{"formula": "ordered Si0.5Sn0.5", "sg": "P3m1", "xc": "DFT-PBEsol", "median energy of the optical transitions [eV]": 3.031}